Simulation summary

Task: estimate the DFT-r2SCAN result for the dilute limit of Ga doping in MgHf<sub>5</sub>N<sub>6</sub> (C2/m).
Answer: solution enthalpy ΔH<sub>sol</sub> of gallium 2.18 eV, gallium solution energy E<sub>sol</sub> at saturation 2.18 eV and relaxation volume of the Ga solute -2.6 Å³

Task: estimate the DFT-r2SCAN result for the dilute limit of Ga doping in NiPdSi<sub>2</sub> (P2<sub>1</sub>/m).
Answer: solution enthalpy ΔH<sub>sol</sub> of gallium -0.22 eV, gallium solution energy E<sub>sol</sub> at saturation 0.11 eV, relaxation volume of the Ga solute 1.6 Å³ and excess of the dissolution enthalpy at saturation over its element-referenced value 0.33 eV

Task: estimate the DFT-r2SCAN result for the dilute limit of Ga doping in TaRu<sub>7</sub> (P-6m2).
Answer: solution enthalpy ΔH<sub>sol</sub> of gallium -0.60 eV, gallium solution energy E<sub>sol</sub> at saturation 0.96 eV and relaxation volume of the Ga solute 0.7 Å³

Q: What does DFT-r2SCAN give for the dilute limit of Ga doping in α-WSi<sub>2</sub>?
A: The solution enthalpy ΔH<sub>sol</sub> of gallium is 0.02 eV, the gallium solution energy E<sub>sol</sub> at saturation is 0.13 eV, the relaxation volume of the Ga solute is 2.3 Å³ and the excess of the dissolution enthalpy at saturation over its element-referenced value is 0.11 eV.

Task: estimate the DFT-r2SCAN result for the dilute limit of Ga doping in Ti<sub>3</sub>NbN<sub>4</sub> (Pm-3m).
Answer: solution enthalpy ΔH<sub>sol</sub> of gallium 0.87 eV, gallium solution energy E<sub>sol</sub> at saturation 1.15 eV and relaxation volume of the Ga solute -2.6 Å³

Q: What does DFT-r2SCAN give for the dilute limit of Ga doping in Fe<sub>2</sub>Si<sub>3</sub> (P-3m1)?
A: The solution enthalpy ΔH<sub>sol</sub> of gallium is 0.33 eV, the gallium solution energy E<sub>sol</sub> at saturation is 0.39 eV, the relaxation volume of the Ga solute is 4.2 Å³ and the excess of the dissolution enthalpy at saturation over its element-referenced value is 0.05 eV.

Task: estimate the DFT-r2SCAN result for the dilute limit of Ga doping in Mo<sub>4</sub>N<sub>3</sub> (Imm2).
Answer: solution enthalpy ΔH<sub>sol</sub> of gallium 1.21 eV, gallium solution energy E<sub>sol</sub> at saturation 1.96 eV and relaxation volume of the Ga solute 0.1 Å³

Task: estimate the DFT-r2SCAN result for the dilute limit of Ga doping in MnCoGe<sub>4</sub> (I4/m).
Answer: solution enthalpy ΔH<sub>sol</sub> of gallium -0.43 eV, gallium solution energy E<sub>sol</sub> at saturation -0.31 eV, relaxation volume of the Ga solute -0.6 Å³ and excess of the dissolution enthalpy at saturation over its element-referenced value 0.12 eV